First-principles data

Crystal; Case; Functional; Remark; Result
wurtzite GaN; (B(Ga) + Mn(Ga)) complex, charge +1, spin 3/2, about C1 symmetry, nucleus: Ga with 4 N at 1.93 to 2.01 Å, 3.17 Å from the atom with the most spin; r2SCAN on HSE06 geometries; "the isotropic part lacks core polarization; in a test radical the isotropic part was over 25% off the all-electron value"; "isotropic ⁶⁹Ga hyperfine coupling a 20.9 MHz; axial ⁶⁹Ga hyperfine coupling b (A∥ = a + 2b) 1.28 MHz"
amorphous In-Ga-Zn-O (In:Ga:Zn = 2:3:1); "In atom (bonded to 4 O; to 5 O without the defect; 2.37 Å from the defect) at an O vacancy holding one H (charge +1; as H on metal; the missing O was bonded to 2 In and 2 Ga; nearest metals Ga at 1.9 Å, Ga at 2.2 Å, In at 2.4 Å, In at 2.4 Å and Zn at 3.5 Å)"; LAK on r2SCAN geometries; "such values missed their lab check, which had only other elements; a learned potential made the glass"; quadrupole coupling C_Q of ¹¹⁵In 412 MHz